The (Ga_Sn–Al_Sn) defect complex in rutile tin(IV) oxide (charge -1, spin 1/2, about Cs symmetry, nucleus: Sn with 6 O at 2.06 to 2.10 Å, 3.69 Å from the atom with the most spin) was studied in r2SCAN on HSE06 geometries (remark: the isotropic part lacks core polarization), where its ¹¹⁹Sn isotropic hyperfine parameter equals 26.3 MHz and its anisotropic ¹¹⁹Sn hyperfine coupling constant b (A∥ = a + 2b) equals -0.40 MHz.